Computed values

According to PET-OMat-S (machine-learned potential), the (0001) surface of quartz-type germanium oxide (5.7 Å thick layer) has a surface energy per unit area of 1.54 J m-2. At the PBE level, the (0001) surface of NaMo3S3 in P63/m (11.1 Å film) shows a surface energy per unit area of 0.95 J m-2. At the PET-MAD-S 1.6 (machine-learned potential) level, the (100) surface of tetragonal SSe4Zn5 in I-4m2, #119 (4.0 Å thick layer) shows a surface energy per unit area of 0.38 J m-2. According to PBE, the (110) surface of LiCuO in I4/mmm (12.0 Å film) has a surface energy per unit area of 0.31 J m-2. At the PBEsol level, the (0001) surface of rhombohedral elemental silver (Ag) in R-3m, #166 (14.2 Å thick layer) shows a surface energy per unit area of 1.01 J m-2. When Ag (Fm-3m) is measured, the mean surface energy is 1.14 J/m². According to SCAN, the (001) surface of cubic BaGePt in P2_13, #198 (13.7 Å thick layer) (remark: doubtful: it includes the strain energy of another functional's geometry) has a surface energy per unit area of 0.99 J m-2. At the LDA level, the (10-10) surface of trigonal AlN3Sc2 in P-3m1, #164 (10.8 Å thick layer) (remark: doubtful: it includes the strain energy of another functional's geometry) shows a surface energy per unit area of 3.47 J m-2. At the SCAN level, the (001) surface of B1 yttrium mononitride (22.1 Å thick layer) (remark: doubtful: it includes the strain energy of another functional's geometry) shows a surface energy per unit area of 1.15 J m-2. According to r2SCAN, the (100) surface of tetragonal Cu2LaSi2 in I4/mmm, #139 (4.2 Å thick layer) has a surface energy per unit area of 1.49 J m-2. At the PBE level, the (11-20) surface of rhombohedral Bi in R-3m (13.7 Å film) shows a surface energy per unit area of 0.38 J m-2. When Bi (phase not stated) is measured, the mean surface energy is 0.501 J/m² (509 to 518 K). At the PBE+D3(BJ) level, the (001) surface of orthorhombic CaGeSr in Pnma, #62 (18.4 Å thick layer) (remark: doubtful: it includes the strain energy of another functional's geometry) shows a surface energy per unit area of 0.80 J m-2. According to PBEsol, the (100) surface of orthorhombic GeO4Sn in Pmn2_1, #31 (4.6 Å thick layer) has a surface energy per unit area of 1.89 J m-2. At the RPBE level, the (010) surface of orthorhombic AuGa in Pnma, #62 (5.6 Å thick layer) (remark: doubtful: it includes the strain energy of another functional's geometry) shows a surface energy per unit area of 0.56 J m-2. According to PBE, the (11-20) surface of InGa2Sb2As in P3m1 (6.5 Å film) (remark: doubtful: it includes the strain energy of another functional's geometry) has a surface energy per unit area of 0.40 J m-2. According to PBE, the (111) surface of Al in Fm-3m (18.7 Å film) has a surface energy per unit area of 0.83 J m-2. When Al (fcc, Fm-3m) is measured, the mean surface energy is 1.1 J/m². According to PBEsol, the (11-20) surface of trigonal Hg3SeTe2 in P3m1, #156 (4.5 Å thick layer) has a surface energy per unit area of 0.13 J m-2. At the MACE-MPA-0 (machine-learned potential) level, the (110) surface of B1 indium(III) nitride (8.2 Å thick layer) shows a surface energy per unit area of 1.49 J m-2. According to PET-OMat-S (machine-learned potential), the (110) surface of NaCl-type lutetium monoselenide (8.0 Å thick layer) has a surface energy per unit area of 0.60 J m-2. At the PBE level, the (001) surface of Au in I4/mmm (10.1 Å film) (remark: doubtful: it includes the strain energy of another functional's geometry) shows a surface energy per unit area of 0.95 J m-2. In the lab, Au (Fm-3m) shows a mean surface energy of 1.4 J/m² (solid-vapor). At the PBEsol level, the (11-20) surface of WC-type molybdenum mononitride (8.6 Å thick layer) (remark: doubtful: it includes the strain energy of another functional's geometry) shows a surface energy per unit area of 2.23 J m-2. According to MACE-MPA-0 (machine-learned potential), the (010) surface of orthorhombic yttrium(III) oxide (Y2O3) in Pccn, #56 (18.2 Å thick layer) has a surface energy per unit area of 0.51 J m-2. When Y2O3 (cubic, Ia-3) is measured, the mean surface energy is 1.66 J/m² (surface enthalpy). According to bond-order (force field), the (100) surface of tetragonal CdTe5Zn4 in I-4m2, #119 (8.9 Å thick layer) has a surface energy per unit area of 0.70 J m-2. At the r2SCAN level, the (10-10) surface of trigonal As3In6P2Sb in P31m, #157 (19.3 Å thick layer) shows a surface energy per unit area of 0.56 J m-2. At the PBEsol level, the (11-20) surface of In2PAs in P3m1 (6.3 Å film) shows a surface energy per unit area of 0.57 J m-2. At the PBE level, the (11-20) surface of ilmenite-type LN (7.8 Å thick layer) (remark: doubtful: it includes the strain energy of another functional's geometry) shows a surface energy per unit area of 0.79 J m-2. At the PBE level, the (100) surface of monoclinic GeNiRuSi in P2_1, #4 (4.7 Å thick layer) shows a surface energy per unit area of 1.42 J m-2. At the PBEsol level, the (10-10) surface of omega-titanium (10.6 Å thick layer) (remark: doubtful: it includes the strain energy of another functional's geometry) shows a surface energy per unit area of 2.57 J m-2. As measured, Ti (phase not stated) has a mean surface energy of 1.7 J/m² (high temperature, printed temperature unit doubtful). According to PBEsol, the (11-20) surface of rhombohedral HgMgTe2 in R3m, #160 (6.9 Å thick layer) has a surface energy per unit area of 0.29 J m-2. According to PBE, the (100) surface of orthorhombic Ge2PbSi in Pmn2_1, #31 (8.4 Å thick layer) has a surface energy per unit area of 0.65 J m-2. According to PBE+D4, the (11-20) surface of PbSb2O6-type calcium metaantimonate (5.3 Å thick layer) (remark: doubtful: it includes the strain energy of another functional's geometry) has a surface energy per unit area of 1.40 J m-2. According to PBE, the (11-20) surface of trigonal AsCd2Cl in P3m1, #156 (6.7 Å thick layer) has a surface energy per unit area of 0.14 J m-2. According to PBEsol, the (100) surface of orthorhombic GeNiPt in Pmmn, #59 (7.0 Å thick layer) has a surface energy per unit area of 1.44 J m-2.